non-crystalline InGaZnO4 formed by cooling at 270 kelvin per picosecond, In atom (neighbours O at 2.03, 2.07, 2.11, 2.32 and 2.49 Å; nearest metal Zn at 3.14 Å; 4.53 Å from the defect) at an O vacancy (charge +1; the missing O was bonded to 1 In and 2 Zn; nearest metals Zn at 1.7 Å, In at 1.9 Å, Zn at 2.3 Å, In at 3.3 Å and Zn at 3.3 Å); r²SCAN (remark: not checked against measurements; a learned potential made the glass; it may ionize in a larger cell; this method's Ga and In couplings were 30 to 70% too small in two measured radicals; the isotropic part lacks core polarization; this form is never the stable one in HSE06); isotropic ¹¹⁵In hyperfine coupling 68.3 MHz; principal ¹¹⁵In hyperfine value (smallest in size) 67.4 MHz; principal ¹¹⁵In hyperfine value (middle in size) 67.9 MHz; principal ¹¹⁵In hyperfine value (largest in size) 69.5 MHz
amorphous In-Ga-Zn oxide (In:Ga:Zn = 1:1:2), In atom (neighbours O at 2.10, 2.11, 2.27 and 2.31 Å; nearest metal Zn at 3.11 Å; 1.95 Å from the defect) with the most spin in its sphere at an O vacancy (charge +1; the missing O was bonded to 2 In and 2 Zn; nearest metals In at 2.0 Å, Zn at 2.0 Å, In at 2.5 Å, Zn at 2.6 Å and Zn at 3.5 Å); HSE06 on r²SCAN geometries (remark: not checked against measurements; a learned potential made the glass; this method's Ga and In couplings were 30 to 70% too small in two measured radicals; the isotropic part lacks core polarization; this form is never the stable one in HSE06); isotropic ¹¹⁵In hyperfine coupling 4882 MHz; principal ¹¹⁵In hyperfine value (smallest in size) 4765 MHz; principal ¹¹⁵In hyperfine value (middle in size) 4766 MHz; principal ¹¹⁵In hyperfine value (largest in size) 5116 MHz
amorphous In-Ga-O with In:Ga = 1:2, In atom (neighbours O at 2.11, 2.14 and 2.37 Å; nearest metal In at 3.15 Å; 2.69 Å from the defect) with the most spin in its sphere at an O vacancy holding one H (charge 0; as H on metal; the missing O was bonded to 2 In and 1 Ga; nearest metals Ga at 1.6 Å, In at 2.2 Å, In at 2.7 Å, Ga at 3.1 Å and Ga at 3.4 Å); r²SCAN (remark: not checked against measurements; a learned potential made the glass; this method's Ga and In couplings were 30 to 70% too small in two measured radicals; the isotropic part lacks core polarization; this form is never the stable one in HSE06); isotropic ¹¹⁵In hyperfine coupling 8751 MHz; principal ¹¹⁵In hyperfine value (smallest in size) 8704 MHz; principal ¹¹⁵In hyperfine value (middle in size) 8706 MHz; principal ¹¹⁵In hyperfine value (largest in size) 8841 MHz
amorphous In-Ga oxide (In:Ga = 3:1), In atom (neighbours O at 2.08, 2.13, 2.18, 2.28, 2.29 and 2.30 Å; nearest metal In at 3.26 Å; 4.43 Å from the defect) at an O vacancy (charge +1; the missing O was bonded to 2 In and 2 Ga; nearest metals Ga at 1.8 Å, Ga at 2.2 Å, In at 2.5 Å, In at 2.6 Å and In at 3.6 Å); LAK on r²SCAN geometries (remark: not checked against measurements; a learned potential made the glass; it may ionize in a larger cell; the isotropic part lacks core polarization; this form is never the stable one in HSE06); isotropic ¹¹⁵In hyperfine coupling 78.0 MHz; principal ¹¹⁵In hyperfine value (smallest in size) 76.0 MHz; principal ¹¹⁵In hyperfine value (middle in size) 76.0 MHz; principal ¹¹⁵In hyperfine value (largest in size) 81.0 MHz